Simulation summary

DFT-r2SCAN gives In<sub>2</sub>GeSTe<sub>2</sub>(100) (space group I4mm) (film thickness 8.4 Å) a mean NN distance of 2.698 Å, an extent of the slab's atomic coordinates along the surface normal of 7.035 Å and a shortest interatomic distance of 2.297 Å. DFT-r2SCAN gives Ta<sub>3</sub>V<sub>2</sub>Mo<sub>3</sub>(010) (space group Immm) (film thickness 9.0 Å) a mean NN distance of 2.637 Å, an extent of the slab's atomic coordinates along the surface normal of 6.772 Å and a shortest interatomic distance of 2.526 Å. DFT-r2SCAN predicts that the (100) surface of Pd7Cu5 (space group C2/m) (7.2 Å film) (remark: doubtful: the cells may differ in a second way, such as a distortion that only some of them made, so their differences needn't come from the stated change) has a mean NN distance of 2.561 Å, an extent of the slab's atomic coordinates along the surface normal of 5.597 Å and a shortest interatomic distance of 2.506 Å. DFT-r2SCAN gives Sr<sub>4</sub>ZnIn<sub>3</sub>(110) (space group P4/mmm) (film thickness 11.1 Å) a mean NN distance of 3.355 Å, an extent of the slab's atomic coordinates along the surface normal of 8.972 Å and a shortest interatomic distance of 3.209 Å. DFT-r2SCAN predicts that the (10-10) surface of PdF3 (space group P321) (10.9 Å film) has a mean NN distance of 1.937 Å, an extent of the slab's atomic coordinates along the surface normal of 8.783 Å and a shortest interatomic distance of 1.850 Å. DFT-HSE06 predicts that the (100) surface of BaMgS2 (space group Pnma) (3.6 Å film) has a mean NN distance of 2.487 Å, an extent of the slab's atomic coordinates along the surface normal of 3.869 Å and a shortest interatomic distance of 2.299 Å. DFT-r2SCAN gives Rh<sub>3</sub>Ga(311) (space group Pm-3m) (film thickness 11.4 Å) a mean NN distance of 2.588 Å, an extent of the slab's atomic coordinates along the surface normal of 10.08 Å and a shortest interatomic distance of 2.533 Å. DFT-r2SCAN predicts that Y<sub>4</sub>Ge<sub>2</sub>N(001) (space group I4/mmm) (film thickness 15.1 Å) has a mean NN distance of 2.590 Å, an extent of the slab's atomic coordinates along the surface normal of 12.68 Å and a shortest interatomic distance of 2.282 Å. DFT-r2SCAN gives AuCu<sub>4</sub>(110) (space group I4/mmm) (film thickness 7.7 Å) a mean NN distance of 2.484 Å, an extent of the slab's atomic coordinates along the surface normal of 6.126 Å and a shortest interatomic distance of 2.428 Å. DFT-HSE06 gives the (100) surface of GaAl4PAs4 (space group Imm2) (6.0 Å film) a mean NN distance of 2.404 Å, an extent of the slab's atomic coordinates along the surface normal of 4.456 Å and a shortest interatomic distance of 2.322 Å. DFT-r2SCAN gives La<sub>2</sub>AgCu(100) (space group Pmn2<sub>1</sub>) (film thickness 4.7 Å) a mean NN distance of 2.815 Å, an extent of the slab's atomic coordinates along the surface normal of 2.454 Å and a shortest interatomic distance of 2.700 Å. DFT-HSE06 predicts that AlBN<sub>2</sub>(11-20) (space group R3m) (film thickness 8.5 Å) has a mean NN distance of 1.589 Å, an extent of the slab's atomic coordinates along the surface normal of 7.390 Å and a shortest interatomic distance of 1.453 Å. DFT-r2SCAN gives the (001) surface of Sc6Ru5Sn (space group Immm) (6.8 Å film) a mean NN distance of 2.735 Å, an extent of the slab's atomic coordinates along the surface normal of 4.824 Å and a shortest interatomic distance of 2.652 Å. DFT-r2SCAN gives Fe<sub>5</sub>Ga(100) (space group C2/m) (film thickness 13.8 Å) a mean NN distance of 2.424 Å, an extent of the slab's atomic coordinates along the surface normal of 12.68 Å and a shortest interatomic distance of 2.296 Å. DFT-r2SCAN gives HfNiAuAl(10-10) (space group P-3m1) (film thickness 3.7 Å) a mean NN distance of 2.499 Å, an extent of the slab's atomic coordinates along the surface normal of 2.928 Å and a shortest interatomic distance of 2.366 Å. DFT-HSE06 gives BaCaTe<sub>4</sub>(100) (space group P4/nbm) (film thickness 13.8 Å) a mean NN distance of 2.979 Å, an extent of the slab's atomic coordinates along the surface normal of 12.61 Å and a shortest interatomic distance of 2.772 Å. r²SCAN+D3(BJ) predicts that a two-dimensional crystal of PdNb<sub>2</sub>Te<sub>6</sub> (space group C2/m) (2-layer) has a mean NN distance of 2.717 Å, a thickness excluding van der Waals radii of 11.00 Å and an avg. interlayer spacing of 6.776 Å. DFT-r2SCAN gives Ru<sub>4</sub>PdSi<sub>5</sub>(110) (space group P4/mmm) (film thickness 8.3 Å) a mean NN distance of 2.451 Å, an extent of the slab's atomic coordinates along the surface normal of 6.375 Å and a shortest interatomic distance of 2.363 Å. DFT-r2SCAN predicts that Hf<sub>5</sub>C<sub>4</sub>N(001) (space group I4/m) (film thickness 4.6 Å) has a mean NN distance of 2.193 Å, an extent of the slab's atomic coordinates along the surface normal of 2.263 Å and a shortest interatomic distance of 2.156 Å. DFT-r2SCAN predicts that the (110) surface of MoFe2Pt3 (space group P4/mmm) (7.6 Å film) has a mean NN distance of 2.620 Å, an extent of the slab's atomic coordinates along the surface normal of 5.719 Å and a shortest interatomic distance of 2.540 Å. DFT-PBEsol predicts that a (11-20) thin film of Mg<sub>2</sub>YAs<sub>2</sub> (thickness ≈ 11 Å, indices referred to the ordered cell, Al substituted for the outermost Mg) has a mean NN distance of 2.678 Å, a thickness excluding van der Waals radii of 9.239 Å and a first-neighbor distance from a substitutional site to the film's host atoms of 2.703 Å. r²SCAN+rVV10 gives a sheet of GeI2 (space group R-3m) (3 layers) a mean NN distance of 3.001 Å, a thickness excluding van der Waals radii of 17.29 Å and an avg. interlayer spacing of 6.899 Å. DFT-r2SCAN predicts that the (110) surface of MgSc2In (space group Pmmm) (7.7 Å film) has a mean NN distance of 3.095 Å, an extent of the slab's atomic coordinates along the surface normal of 5.462 Å and a shortest interatomic distance of 3.051 Å. DFT-PBEsol gives Fe<sub>5</sub>PtPdNi<sub>3</sub>(010) (space group Amm2) (film thickness 3.6 Å) a mean NN distance of 2.404 Å, an extent of the slab's atomic coordinates along the surface normal of 2.918 Å and a shortest interatomic distance of 2.322 Å.